HfO2/nitrided SiO2 on Si(001), N atom (bonded to 2 Si at 1.67 to 1.74 Å and 1 Hf at 2.22 Å; 0.1 Å into the amorphous HfO2 from the SiO2/HfO2 interface nearest the channel's lower face) in a stack / PBEsol ΔSCF on HSE06 geometries (remark: atoms' shifts narrowly missed their lab check; one small model of the interface; a final state kept from drawing electrons into an empty level) / Si-VBM-referenced N 1s binding energy Eb with single-line calibration to experiment 397.13 eV
freestanding (011)-oriented monoclinic HfO2 (P21/c) thin film with a thickness of 8 cation layers, with 1 HF taken up on each face per 37 Å² cell / r²SCAN on r²SCAN+rVV10 geometries (remark: not checked against measurements; sensitive to the arrangement of H) / absolute vacuum-level difference between the two surfaces 0.00 eV
CH2NH2* → CH2NH* + H* step on the Si-terminated IrSi(011) slab (axes b < a < c) / r²SCAN+rVV10//rev-vdW-DF2 (remark: not checked against measurements) / ΔE_rxn (species adsorbed separately) 0.07 eV
bare Mo(110) slab, MoO2Cl2 adsorbed on a full inhibitor layer of CF3COOH (bound by CF3COOH → C2OF3* + O* + ½ H2; 3.9 per nm²), 1.54 nm² cell / transition-state theory on rev-vdW-DF2//r²SCAN+rVV10 (remark: not checked against measurements; with estimated vibrations) / Arrhenius Ea for molecular desorption at 400 °C 1.32 eV / decadic logarithm of the molecular desorption rate constant in s⁻¹ at 250 °C 5.4 / decadic logarithm of the molecular desorption rate constant in s⁻¹ at 400 °C 8.3 / decadic logarithm of the molecular desorption rate constant in s⁻¹ at 550 °C 10.0
an isolated pair of neutral O and Lu atoms, lowest electronic state found, head-on collision, by centre-of-mass energy / scalar-relativistic PBE0 (remark: not checked against measurements) / classical turning point at 1 eV 1.344 Å / classical turning point at 3 eV 1.307 Å / classical turning point at 10 eV 1.211 Å / classical turning point at 30 eV 1.059 Å / classical turning point at 100 eV 0.857 Å / classical turning point at 300 eV 0.669 Å
hydroxylated α-Al2O3(0001) slab bearing 15.3 bridging OH per square nanometer of surface, band of the bend of OH bonded to two Al (mixed with the bend of OH bonded to two Al and Hf; the higher in wavenumber of 2 such; 5 modes per cell) at the reacting site after the step O-H* + HfI4 → O-HfI3* + HI, 1.4 nm² cell / GGA-PBEsol (remark: not checked against measurements; the product may have lower forms; rough, from few k-points) / total in-plane IR intensity per cell (both components added) 1000 km/mol
S at the Σ3 symmetric tilt boundary with (111) boundary plane and [1-10] tilt axis in fcc Ir, one solute atom per 0.77 nm² / RPBE (remark: only its sign in r2SCAN was checked against measurements) / effect of solute on work of separation, per solute atom, Rice-Wang (positive = cohesion-enhancing, negative = embrittling), without solute rearrangement to other surface sites -2.87 eV
encounter complex of Si(OCH3)3(CH2CH2CH3) and B(OH)(OSiH3)2 on the gas-phase pathway to Si(OCH3)2(CH2CH2CH3)(OB(OSiH3)2) and CH3OH, singlet; second reactant: a molecular model of boron's hydroxyl; surface modeled: silica / ωB97X-D3(BJ) / ΔS(298 K, 1 bar) relative to separated reactants -183.6 J/(mol K) / overall charge on the first reactant's atoms by Hirshfeld (stockholder) partitioning 0.11 e
ordered Hf0.5Zr0.5O2 [P-1], Er_Zr, an ordered alloy, with the pure elements as reservoirs / rev-vdW-DF2 with HSE06 band edges (remark: the guest's 4f shell is frozen; not checked against measurements) / defect formation enthalpy with the Fermi energy at midgap 0.82 eV / equilibrium charge state for a mid-gap Fermi level -1 e
isolated system of one neutral strontium atom and one neutral lutetium atom, lowest electronic state found, relative to the separate atoms / scalar-relativistic PBE0 (remark: not checked against measurements) / interatomic potential at 0.35 Å 9160.3 eV / interatomic potential at 0.4 Å 6260.9 eV / interatomic potential at 0.45 Å 4414.6 eV / interatomic potential at 0.5 Å 3164.5 eV / interatomic potential at 0.6 Å 1653.0 eV / interatomic potential at 0.7 Å 929.3 eV
isolated system of one neutral magnesium atom and one neutral iodine atom, lowest electronic state found, relative to the separate atoms / scalar-relativistic LDA (remark: not checked against measurements) / interatomic potential at 0.5 Å 1206.0 eV / interatomic potential at 0.6 Å 710.2 eV / interatomic potential at 0.7 Å 440.8 eV / interatomic potential at 0.8 Å 272.1 eV / interatomic potential at 0.9 Å 170.1 eV / interatomic potential at 1 Å 109.6 eV
D022 Al3Ta [I4/mmm] / RPBE//rev-vdW-DF2 / formation energy per atom -0.3 eV atom⁻¹ [experiment: formation enthalpy -95.3 kJ/mol (298 K, Knudsen effusion mass spectrometry)]